1. amorphous In-Ga oxide (In:Ga = 1:1), O atom (bonded to 1 In and 2 Ga; 3.51 Å from the defect) at an O vacancy (charge +2; the missing O was bonded to 2 In and 2 Ga; nearest metals Ga at 2.0 Å, Ga at 2.1 Å, In at 2.4 Å, In at 2.5 Å and Ga at 3.2 Å): HSE06 on r2SCAN geometries (remark: such values missed their lab check; a learned potential made the glass) ¹⁷O C_Q 4.37 MHz
2. aqueous species WF₅(OH)⁻, octahedral, doublet: B3LYP-D4/C-PCM with no outer waters highest ν_harm 3721 1/cm
3. A-La₂O₃, Cr_La defect, charge +1, spin 1, about C3v symmetry, nucleus: O with 1 Cr at 1.82 Å and 3 La at 2.40 to 2.41 Å, 1.82 Å from the atom with the most spin: PBEsol on HSE06 geometries ¹⁷O hyperfine coupling (Axx + Ayy + Azz)/3 0.81 MHz, axial component of the ¹⁷O hyperfine tensor, (A∥ − A_iso)/2 4.88 MHz, ¹⁷O quadrupole coupling constant -3.83 MHz, ∫(ρ↑ − ρ↓) dV over the atom's Voronoi cell 0.070 electrons
4. gas-phase complex formed between Al(CH₃)₃ and (CH₃)₂NNH₂ before protolysis releases CH₄ and leaves Al(CH₃N(CH₃)NH)(CH₃)₂, singlet: PBE0-D3(BJ)//ωB97X-D3(BJ) (remark: not checked against measurements) enthalpy minus the summed enthalpies of the isolated reactants, all at 298 K -109.2 kJ/mol
5. O vacancy near the a-Al₂O₃/ZnO(112̄0) interface, 3.8 Å into the ZnO from interface 1, at a site bonded to 4 Zn: HISS (remark: one site in one model; a metastable level in HSE06; the same calculation in HSE06 missed its lab check) trap energy ET − EV for the +2/+1 transition, with respect to the ZnO valence band 2.62 eV, trap energy ET − EV for the +1/0 transition, with respect to the ZnO valence band 1.99 eV
6. reactant complex of the gas-phase abstraction Cu(P(CH3)3)Cp + O → Cu(P(CH2)(CH3)2)Cp + OH, triplet: PBE0-D3(BJ)//ωB97X-D3(BJ) (remark: not checked against measurements) enthalpy minus the summed enthalpies of the isolated reactants, all at 298 K -149.7 kJ/mol
7. BN (space group P6₃/mmc), layered hexagonal structure, in shear on (0001) along [1-100], other stresses relaxed: rev-vdW-DF2 (remark: the same calculation in r2SCAN+rVV10 missed its lab check) ideal shear strength (ISS) taken as the first peak in true stress 0.32 GPa
8. (101) surface of α-cristobalite SiO₂ with 4.9 Q³ silanols/nm², band of the O-H stretch of OH bonded to Hf (the 3rd highest in wavenumber of 3 such; one mode per cell) at the reacting site before the step Hf-O-H* + Hf(NMe2)4 → Hf-O-Hf(NMe2)3* + HNMe2 (earlier: HfCl4 binds at O-H and loses Cl as HCl, then H2O replaces the grafted group's Cl with OH, releasing HCl (three times)), 1.6 nm² cell: GGA-PBEsol (remark: such values missed their lab check in r2SCAN+rVV10) harmonic frequency ω 3709 1/cm
9. Si–N bond cleavage by aqueous HF₂⁻ in the silicon nitride cluster model SiF₃-N(SiH₃)₂, no further explicit waters, etchant at 1 mol/L, associative path: B3LYP-D4/C-PCM (remark: this method missed its lab check; with so few waters the barrier may be far off; ωB97M-V's Si-N barriers are far below those from measured etch rates) ΔG(lower → upper point) at T = 25 °C using the barrier-determining pair from ωB97M-V 53.5 kJ/mol
10. oxygen vacancy near the a-ZrO₂/a-SiO₂ interface, 2.7 Å into the amorphous SiO2 from interface 2, at a site bonded to 2 Si: HISS (remark: one site in one model; not converged with the cell's size; the same calculation in HSE06 missed its lab check) effective U for charge state +1 -1.06 eV
11. cubic In₂O₃, Br_O defect, net spin 0 μB at charge +3 and 1 μB at charge +2: HISS offset ΔQ of the potential energy curve minima for charge states +3 and +2 5.63 amu^½ Å, largest shift in atomic position between the relaxed +3 and +2 charge states 0.36 Å
12. GaP (F-43m) with Ge replacing 3.12% of the Ga atoms (7.7×10²⁰ cm⁻³), periodic array of neutral dopants, at the undoped r2SCAN lattice, no spin-orbit coupling: TASK on r2SCAN geometries (remark: not checked against measurements; its carriers are neither clearly free nor bound) conduction valley offset ΔEL from the band edge (undoped host) 0.232 eV, Ec(Γ) − E_CBM in the undoped host 0.796 eV
13. InP, V_P-Hᵢ complex, charge +1, spin 1/2, about Cs symmetry, nucleus: P with 4 In at 2.55 to 2.56 Å, 6.46 Å from the atom with the most spin, mean of 2 alike: PBEsol on HSE06 geometries (remark: this charge is never the stable one) ∫(ρ↑ − ρ↓) dV over the atom's Voronoi cell 0.018 electrons
14. SiH2Cl2 adsorbed on bare Au(111), coverage 0.86 per nm², intact: r2SCAN+rVV10 (remark: the real surface's reconstruction is left out) q_ads (Bader, net) 0.02 e, change in surface work function due to the adsorbate -0.40 eV
15. bare θ-TaN(0001), ending in Ta, surface Ta atom (bonded to 3 N, and to O and C of the adsorbate; level with the adsorbate-free surface's top heavy atom; Ta-N 2.22 to 2.27 Å, Ta-adsorbate O 2.09 Å, Ta-adsorbate C 2.36 Å) beside reacted acetic acid (split into C2H3O (on Ta), O (on Ta) and H (on Ta)), coverage 1.12 per nm²: r2SCAN ΔSCF on r2SCAN+rVV10 geometries (remark: its lab check passed, but had no case like this; the surface is metastable, as it has a lower form; its calibration, in a metal, may not carry over; other products may be lower) Ta 4f7/2 core-level binding energy (CLBE, Fermi-level reference, aligned to one measured peak) 23.30 eV
16. a-Ga-Zn-O (cation ratio Ga:Zn = 5:1), O atom (bonded to 2 Ga and 1 Zn at 1.82 to 2.07 Å), defect-free, quenched sample 8: LAK on r2SCAN geometries (remark: such values missed their lab check; a learned potential made the glass; the sign means little, as η is near 1) ¹⁷O C_Q 4.11 MHz
17. C_S in free-standing monolayer 2H-MoS₂ under 4% biaxial tensile strain: r2SCAN+rVV10 (remark: such values missed their lab check) trap level Et − Ev (1-/0) 1.10 eV, trap depth Ec − Et (1-/0) -0.22 eV, vacuum-referenced (0/-1) charge transition level -4.80 eV
18. Al3Ti (space group I4/mmm), free-standing 0.86 nm diameter [110] nanowire, D022 structure, 20 atoms per repeat, as Al15Ti5: r²SCAN broken-bond fraction of the ideal bulk-truncated structure (bulk bonds ≤ 3.24 Å) 30 %, proportion of under-coordinated atoms in the unrelaxed, as-cut geometry 80 %
19. MoP (space group P6̄m2), freestanding 1.13 nm (112̄0) film, 7 atomic layers, with 5.6 F atoms/nm² adsorbed in an ordered layer on the top face: RPBE on rescaled r2SCAN geometries (remark: this method missed its lab check on elements' work functions) work function Φ averaged over both faces 5.20 eV
20. P-4m2 Si₃Ge with 7.5×10²⁰ V atoms/cm³ occupying 2.08% of the Si positions, ordered alloy, periodic array of neutral dopants, site beside 2 Si and 2 Ge, at the undoped r2SCAN lattice, site symmetry mm2, no spin-orbit coupling: LAK on r2SCAN geometries (remark: not checked against measurements; another form is close in energy, and other methods may prefer it; other states lie between the host-like edges) theoretical Δ(EC − EV) on doping for the host-like band edges 0.214 eV
21. a-In–Ga–Zn–O with cation ratio In:Ga:Zn = 1:3:6, Ga atom (bonded to 4 O; 2.75 Å from the defect) at interstitial H (charge +1; as a hydroxyl; nearest metals Zn at 2.3 Å, Zn at 2.4 Å, Zn at 2.5 Å, Ga at 2.8 Å and Zn at 2.8 Å): r²SCAN (remark: such values missed their lab check; a learned potential made the glass) quadrupole interaction constant C_Q of the ⁷¹Ga nucleus 20.5 MHz, asymmetry parameter η of the electric field gradient tensor 0.73
22. monoclinic ZrO2 (space group P21/c), Mg on Zr's site next to Ti on Zr's site, in its lowest form at each charge: HSE (remark: not checked against measurements) trap level Et − Ev (2-/0) 1.38 eV, pressure coefficient of ε(0/-2) − EV 4 meV/GPa, pressure coefficient of the (0/-2) transition level relative to the conduction band, as depth below the CBM -8 meV/GPa
23. Ta (space group P42/mnm), H trapped at a vacancy, the lowest of the inequivalent Ta sites, H next to 4 Ta: r²SCAN ZPE-uncorrected E_bind(H_i–vacancy) with attraction taken as positive 0.23 eV, binding energy Eb between the vacancy and the H interstitial (zero-point vibrations included, positive if binding is favourable) 0.29 eV
24. Cl on O's site in amorphous In-Ga oxide (In:Ga = 1:2), at an O site originally bonded to Ga at 1.82 Å, In at 2.10 Å, In at 2.21 Å: HISS (remark: a learned potential made the glass; not checked against measurements; one site in one model) Fermi level, counted upwards from the conduction band minimum, at which the ion takes two electrons and parts into a neutral O vacancy and a distant ion (charge +1) 0.47 eV
25. 4H-SiC (space group P6₃mc), Auᵢ defect, 4H polytype, charge -1, on the Si site with 4 C at 1.88 to 1.89 Å, atom: Si with 3 C at 1.86 to 1.98 Å, 1 Au at 2.27 Å and 5 Si at 2.34 to 2.48 Å, part of the defect: r2SCAN ΔSCF (remark: such values missed their lab check; the frozen core may make Si's shifts 10 to 20% too large) Si 2p core-level binding energy shift relative to the average over Si sites in the perfect crystal -0.85 eV, Si 2p initial-state CLS vs. site-averaged Si in the defect-free host -0.48 eV, screening contribution to the Si 2p binding-energy shift vs. the silicon site average in the pristine crystal -0.37 eV
26. vapor-phase ligand metathesis of Hf(CH₃O)₄ with Zn(C₂H₅)₂ giving Hf(C₂H₅)(CH₃O)₃ and Zn(C₂H₅)(CH₃O): ωB97M-V//ωB97X-D3(BJ) (remark: not checked against measurements) enthalpy change of the reaction at 298 K 106.9 kJ/mol, reaction free energy ΔG at 100 °C and 1 bar 97.0 kJ/mol, reaction free energy ΔG at 200 °C and 1 bar 93.8 kJ/mol, reaction free energy ΔG at 300 °C and 1 bar 90.6 kJ/mol, reaction free energy ΔG at 400 °C and 1 bar 87.3 kJ/mol
27. amorphous In-Zn oxide (In:Zn = 5:1), In atom (bonded to 6 O; 2.81 Å from the defect) at interstitial H (charge +1; as a hydroxyl; nearest metals In at 2.6 Å, In at 2.7 Å, In at 2.7 Å, In at 2.8 Å and In at 2.8 Å): HSE06 on r2SCAN geometries (remark: such values missed their lab check, which had only other elements; a learned potential made the glass) ¹¹⁵In NQCC (C_Q) -145 MHz
28. amorphous Al₂O₃/amorphous InGaZnO₄ heterostructure, added F atom (bonded to 2 Al at 1.76 to 1.98 Å with an angle of 113°; 4.2 Å into the amorphous Al2O3 from the interface) at an O vacancy with added 2 F (charge 0; 5.6 Å into the amorphous Al2O3 from the interface) in a stack: r2SCAN ΔSCF on HSE06 geometries (remark: atoms' shifts narrowly missed their lab check; one small model of the interface) core-level F 1s binding energy (on a scale that puts the mean O 1s line of the amorphous Al2O3 at 531 eV, calibrated to one measured line of each element) 685.98 eV
29. HfO2 (space group Pca21), Mg on Hf's site next to Sc on Hf's site, charge 0, spin 1/2, about C1 symmetry, nucleus: Mg with 7 O at 1.98 to 2.43 Å, part of the defect, 2.43 Å from the atom with the most spin: HSE (remark: a lower, rearranged state exists; the electron may be partly the host's own; the isotropic part lacks core polarization) smallest-magnitude principal value of the ²⁵Mg hyperfine tensor 0.44 MHz, ²⁵Mg principal hyperfine coupling constant of intermediate magnitude 1.16 MHz, largest-magnitude ²⁵Mg A-tensor eigenvalue 1.18 MHz
30. gaseous SiCl3(acac), name: (acetylacetonato)trichlorosilane: binary-encounter-Bethe (BEB) theory on G0W0 levels//ωB97X-D3(BJ) (remark: not checked against measurements) electron energy at the ionization cross section maximum 74 eV
31. thermal ALD of rhodium on the (111) surface of Rh from (methylcyclopentadienyl)(1,3-cyclohexadiene)rhodium, then O₂, then CH₃OH, doses: 10 Pa for 2 s then 100 Pa for 10 s then 100 Pa for 10 s, with 5 s purges, chd: 1,3-cyclohexadiene: a mean-field microkinetic model on optB88-vdW//rev-vdW-DF2 (worse than guessing on published processes) (remark: this model missed its lab check; the model has no sink for the precursor's carbon, so any that stays limits growth) onset temperature of the ALD window in a scan from 50 to 400 °C 150 °C
32. bond scission in SiF₂N(CH₃)₂* yielding SiFN(CH₃)₂* + F* on Si-terminated HfSi(210) (axes chosen so that b < c < a): rev-vdW-DF2 (remark: this method missed its lab check) intrinsic activation energy of the surface step, from the adsorbed reactant 0.27 eV